DFT results

CaTiO$_{3}$(100) [Pnma]/La$_{2}$Si$_{2}$O$_{7}$(011) [P2$_{1}$/c] junction, coincidence cell 2; r²SCAN+rVV10; work of separation (WoS): 0.934 J/m²; shortest interatomic distance across the interface: 2.28 Å; interfacial dipole energy: 0.482 eV
LiCl(100) [Fm$\bar{3}$m] on top of Sr$_{3}$SiO$_{5}$(100) [P4/ncc]; r²SCAN+rVV10 with HSE06 band edges; E$_{v}$(LiCl) - E$_{v}$(Sr$_{3}$SiO$_{5}$): -2.14 eV; E$_{c}$(LiCl) - E$_{c}$(Sr$_{3}$SiO$_{5}$): 0.145 eV
Li$_{2}$PdO$_{2}$(001) [Immm]/InGaAs$_{2}$(001) [P$\bar{4}$m2] [zincblende (100)] junction; r²SCAN+rVV10; work of separation (WoS): 0.718 J/m²; shortest interatomic distance across the interface: 1.97 Å; interfacial dipole energy: -1.28 eV
LaN(100) [Fm$\bar{3}$m] on top of Ba$_{3}$SiO$_{5}$(001) [I4/mcm]; r²SCAN+rVV10 with HSE06 band edges; E$_{v}$(LaN) - E$_{v}$(Ba$_{3}$SiO$_{5}$): 1.52 eV; E$_{c}$(LaN) - E$_{c}$(Ba$_{3}$SiO$_{5}$): -2.78 eV
PdCoO$_{2}$(01$\bar{1}$2) [R$\bar{3}$m]/Na(110) [Im$\bar{3}$m] junction; r²SCAN+rVV10; work of separation (WoS): 1.52 J/m²; shortest interatomic distance across the interface: 2.20 Å; V$_{CPD}$: 2.21 eV
NaSbO3/PbTiO3 on CaTiO3(001); a dielectric-dependent hybrid+SOC (remark: this method failed a lab check: barrier for electrons); E$_{c}$(PbTiO$_{3}$) - E$_{c}$(NaSbO$_{3}$): 0.654 eV
FeSn$_{2}$(110) [I4/mcm]/MgPdF$_{6}$(01$\bar{1}$2) [R$\bar{3}$]; r²SCAN+rVV10 with HSE06 band edges (remark: this method failed a lab check: a barrier's change between two metals on one substrate); E$_{c}$ − E$_{F}$ at the interface: 1.62 eV; E$_{F}$ − E$_{v}$ at the interface: 2.62 eV
In$_{2}$O$_{3}$(110) [Ia$\bar{3}$]/BeSe(110) [F$\bar{4}$3m] junction; r²SCAN+rVV10; work of separation (WoS): 2.09 J/m²; shortest interatomic distance across the interface: 1.55 Å; interfacial dipole energy: -1.69 eV